Calculated properties

Within r2SCAN, an Y_Pt× center (next to 4 Mg and 8 Pt) in Pt6YMg in #123 (32-atom cell) is found to have a mean outward shift of the defect site's first shell of neighbours of 0.075 Å and a largest shift of a host atom of 0.169 Å.